| crystal | symmetry | theory | atomic volume [Å³/atom] |
|---|---|---|---|
| Sr2HfNbO6 | P4/mmm, No. 123 | LDA | 13 |